| crystal | space group | system | theory | remark | result |
|---|---|---|---|---|---|
| tetragonal ZnMgLi2Sb2 | P-4m2 | - | SOGGA | - | lowest q = 0 optical phonon frequency ν_opt (minus sign if imaginary) 56.32 cm⁻¹ |
| orthorhombic MoVP2 | Pmc21 | - | DFT (r2SCAN) | - | heat of formation -0.76 eV per atom |
| IrAgCu3 | Cm | - | SOGGA11 | - | heat of formation 0.09 eV per atom |
| cubic WVNbTi | F-43m | (001) in-plane biaxial strain of -1.5% | PET-OMAD-S (machine-learned potential) | - | strain energy per atom 3.888 meV/atom; mean biaxial stress (tension positive) -2.772 GPa |
| tetragonal MgBeSi2As4 | I-42m | - | r²SCAN+SOC | - | hole conductivity effective mass (directional harmonic mean) 0.237 m₀ |
| trigonal SnHfS2Te2 | P3m1 | - | r²SCAN+D3(BJ)+SOC | - | heat of formation -0.84 eV per atom |
| tetragonal Ga2CuLiSe4 | I-42m | under uniaxial strain of +1% in the [100] direction, other dimensions fixed | hybrid DFT (HSE06) | - | lowest q = 0 optical phonon frequency ν_opt (minus sign if imaginary) 72.52 cm⁻¹ |
| tetragonal Tl2CdCl2 | I4/mmm | - | OFR2 | - | hole conductivity effective mass (directional harmonic mean) 0.562 m₀ |
| monoclinic CuYTeS | Cm | - | DFT-PBEsol | - | average S nearest-neighbor distance 2.307 Å; average Te nearest-neighbor distance 2.567 Å |
| orthorhombic Ca4SSe3 | Pmmm | - | DFT (r2SCAN) | - | volume per atom 25.4 A^3/atom |
| tetragonal Al4IrYSi2 | P4/mmm | - | hybrid DFT (HSE06) | - | volume per atom 17.6 A^3/atom |
| monoclinic Ti2SnS6 | C2/m | - | r²SCAN+rVV10 | - | electron effective mass 0.71 m₀ |
| CsBi2F7 | Cmmm | at 7.5 GPa | r²SCAN+D3(BJ)-ATM | - | lowest q = 0 optical phonon frequency ν_opt (minus sign if imaginary) -136.7 cm⁻¹; average electronic part of the relative permittivity 2.859; long-wavelength refractive index n∞ averaged over polarisation directions 1.691 |
| rhombohedral BiZn3Sr3As2H3 | R3 | - | DFT-PBEsol | without LO-TO splitting | highest-frequency Γ mode without LO–TO splitting 1234 cm⁻¹ |
| Mg2PdNi | P4/mmm | - | vdW-DF2 | doubtful: it relaxed to a cell whose proportions differ from the given one's by over 8% | volume per atom 16.0 A^3/atom |
| hexagonal PdBaO3 | P63mc | uniaxially strained by +1.2% along [11-20] | hybrid DFT (HSE06) | - | calculated direct band gap 3.537 eV |